- B1 SiC: PET-OMAD-S (machine-learned potential) energy per atom referenced to the R3m structure 658.4 meV/atom